Calculated properties

Crystal & Symmetry & Case & Method & Remark & Highest-frequency Γ mode without LO–TO splitting [cm⁻¹] \\
\hline
GeSi$_5$ & Imm2 & pressure: 4 GPa & DFT-PBEsol & without LO-TO splitting & 522 \\
Pd$_5$Ag$_3$ & Cmmm & -0.8% [010] uniaxial strain & DFT-PBEsol & without LO-TO splitting & 214 \\
Ga$_3$AlP$_2$Sb$_2$ & R3m & - & DFT-PBEsol & without LO-TO splitting & 425 \\
HgCdSSe & P6$_3$mc & - & PET-OMat-S (machine-learned potential) & without LO-TO splitting & 261 \\
Al$_7$P$_2$As$_3$Sb$_2$ & R3m & - & DFT-r2SCAN & without LO-TO splitting & 447 \\
SrPdSi & P63/mmc & - & optPBE-vdW & without LO-TO splitting & 284 \\
PdPtGeSi & Pmc2$_1$ & - & DFT-PBEsol & without LO-TO splitting & 371 \\
Sr3Ca3CoCu2Al3 & Cm & - & PET-OMat-S (machine-learned potential) & without LO-TO splitting & 303 \\